formula, space group, system, observed, functional, calculated band gap [eV]
beta-cristobalite silica, "I-42d, tetragonal", "ε_[001] = -2%, uniaxial", "unstrained SiO2 (quartz, P3121): band gap = 9.0 eV (approximate)", GW (G0W0@PBE), 8.97
PtBiSe, P213, -, "PtBiSe (pyrite type): band gap = 0 eV (a metal, no gap)", AM05, 0.00
c-boron nitride, -, -, "band gap = 6.4 eV (zincblende, 300 K)", DFT (r2SCAN), 4.98
zirconium germanate, "I4_1/a, tetragonal", -, -, HSE06@PBE, 5.98
PtNa2H4, "I4/mmm, tetragonal", +2% (001) biaxial strain, -, hybrid DFT (HSE06), 3.30
LaPS4, I-4, -, -, DFT (PBEsol), 1.42
CuMo, "P4/nmm, tetragonal", -, -, DFT (PBEsol), 0.00
Ni2AgGe, Fm-3m, -, -, DFT (PBEsol), 0.00